I-42d CuGaSe2(101) on I-42d AgGaS2(101)
functional: r2SCAN+rVV10
work of separation: 1.31 J/m²
shortest distance across: 2.27 Å
interface dipole: -0.20 eV

film of hexagonal MoTe2(0001) on tetragonal CuBSe2(110)
functional: r2SCAN+rVV10
work of separation: 0.26 J/m²
shortest distance across: 3.52 Å
interface dipole: 0.06 eV

film of trigonal Co2AlSi2(11-20) on cubic Ag2MoO4(110)
functional: r2SCAN+rVV10
remark: this method failed a lab check: work of separation
work of separation: 1.99 J/m²

Zn(0001)/Fe2P-structured Pd2Si(0001) interface
functional: r2SCAN+rVV10
remark: this method failed its lab check
work of separation: 2.02 J/m²
work of adhesion (at most twice the metal's surface energy): 1.15 J/m²
contact angle: 0 degrees

In(101)/orthorhombic perovskite-structured LaGaO3(120) interface
functional: r2SCAN+rVV10
remark: this method failed a lab check: a work of adhesion's change between two substrates
work of separation: 0.73 J/m²
work of adhesion (at most twice the metal's surface energy): 0.73 J/m²
contact angle: 65 degrees

film of rhombohedral Sb(0001) on orthorhombic Sn2S3(001)
functional: r2SCAN+rVV10
remark: this method failed a lab check: work of separation
work of separation: 0.26 J/m²

C2/c Y2MoO6(010) on P63mc AlN(11-20)
functional: r2SCAN+rVV10
work of separation: 2.97 J/m²
shortest distance across: 1.75 Å
interface dipole: 0.58 eV

film of tetragonal WSi2(110) on tetragonal K2HgO2(001)
functional: r2SCAN+rVV10
remark: this method failed a lab check: work of separation
work of separation: 0.34 J/m²

Cmcm InVO4(001) on Fm-3m AgBr(110)
functional: r2SCAN+rVV10
work of separation: 0.82 J/m²
shortest distance across: 2.10 Å
interface dipole: -0.57 eV

Im-3m W(110) on Cmcm Ta3N5(110)
functional: r2SCAN+rVV10
remark: this method failed a lab check: work of separation
work of separation: 2.80 J/m²

Cmcm SrSn(010) on Fm-3m Au(111)
functional: r2SCAN+rVV10
work of separation: 1.53 J/m²
shortest distance across: 2.88 Å
contact potential: -3.26 eV

film of orthorhombic RuP2(101) on orthorhombic Mg2SiO4(101)
functional: r2SCAN+rVV10
work of separation: 1.27 J/m²
shortest distance across: 1.71 Å
interface dipole: 1.73 eV

film of tetragonal AlGaAs2(100) [zincblende (110)] on rhombohedral CaSnF6(01-12)
functional: r2SCAN+rVV10
work of separation: 0.74 J/m²
shortest distance across: 1.85 Å
interface dipole: 0.99 eV

film of cubic ZrRu(110) on cubic K(110)
functional: r2SCAN+rVV10
work of separation: 1.07 J/m²
shortest distance across: 3.20 Å
contact potential: 1.87 eV

film of cubic AlP(110) on monoclinic ScAl3N4(010) [wurtzite (11-20)]
functional: r2SCAN+rVV10
work of separation: 1.51 J/m²
shortest distance across: 1.78 Å
interface dipole: 1.95 eV

P63/mmc V2AlC(0001) on I4/mcm Ta2B(101)
functional: r2SCAN+rVV10
work of separation: 4.88 J/m²
shortest distance across: 2.20 Å
contact potential: 1.24 eV

P-6m2 MoP(10-11) on I-42d ZnGeP2(110)
functional: r2SCAN+rVV10
remark: this method failed a lab check: work of separation
work of separation: 2.21 J/m²

Sr(001)/MoSi-terminated A15-structured Mo3Si(001) interface
functional: r2SCAN+rVV10
work of separation: 2.00 J/m²
work of adhesion (at most twice the metal's surface energy): 0.84 J/m²
contact angle: 0 degrees
spacing: 2.43 Å

Mg(0001)/α-MoB-structured WB(112) interface
functional: r2SCAN+rVV10
work of separation: 2.32 J/m²
work of adhesion (at most twice the metal's surface energy): 1.33 J/m²
contact angle: 0 degrees
spacing: 2.07 Å

film of tetragonal Rb2HgO2(001) on tetragonal AlGaAs2(001) [zincblende (100)]
functional: r2SCAN+rVV10
work of separation: 0.64 J/m²
shortest distance across: 1.98 Å
interface dipole: -4.43 eV

film of trigonal Ag2F(10-10) on hexagonal Nb2GaC(10-10)
functional: r2SCAN+rVV10
work of separation: 1.80 J/m²
shortest distance across: 2.00 Å
contact potential: 0.90 eV

film of cubic ScPt3(111) on rhombohedral MoS2(0001)
functional: r2SCAN+rVV10
remark: this method failed a lab check: work of separation
work of separation: 1.21 J/m²

film of tetragonal NbPd3(112) on orthorhombic Ni2Si(001)
functional: r2SCAN+rVV10
work of separation: 3.97 J/m²
shortest distance across: 2.33 Å
contact potential: -0.09 eV

film of cubic BP(110) on orthorhombic LaRhO3(100)
functional: r2SCAN+rVV10
work of separation: 3.26 J/m²
shortest distance across: 1.42 Å
interface dipole: 1.29 eV

AgMg(110) on TiSi-ended Ti5Si3(10−11) (Mn5Si3 structure)
functional: r2SCAN+rVV10
work of separation: 2.39 J/m²
work of adhesion (at most twice the metal's surface energy): 2.18 J/m²
contact angle: 0 degrees
spacing: 1.41 Å

Mo(110)/rock salt-structured SrO(110) interface
functional: r2SCAN+rVV10
remark: this method failed a lab check: a work of adhesion's change between two substrates
work of separation: 1.78 J/m²
work of adhesion (at most twice the metal's surface energy): 1.78 J/m²
contact angle: 118 degrees

film of cubic CrN(100) on cubic UO3(100)
functional: r2SCAN+rVV10
work of separation: 2.16 J/m²
shortest distance across: 1.93 Å
interface dipole: -1.61 eV

film of tetragonal WSi2(001) on trigonal Ta2C(0001)
functional: r2SCAN+rVV10
work of separation: 4.97 J/m²
shortest distance across: 2.41 Å
contact potential: -0.41 eV

film of orthorhombic K2SO4(001) on orthorhombic GeSe(100)
functional: r2SCAN+rVV10
work of separation: 0.27 J/m²
shortest distance across: 3.02 Å
interface dipole: -0.57 eV

film of cubic Si(100) on hexagonal SrAgP(10-10)
functional: r2SCAN+rVV10
work of separation: 1.76 J/m²
shortest distance across: 2.28 Å
interface dipole: 1.08 eV

film of cubic Cr(110) on trigonal NiTe2(0001)
functional: r2SCAN+rVV10
work of separation: 2.25 J/m²
shortest distance across: 2.61 Å
contact potential: -0.07 eV

CoAl(110) on AlF3(10−10) (rhombohedral trifluoride structure)
functional: r2SCAN+rVV10
remark: this method failed a lab check: a work of adhesion's change between two substrates
work of separation: 0.16 J/m²
work of adhesion (at most twice the metal's surface energy): 0.16 J/m²
contact angle: 160 degrees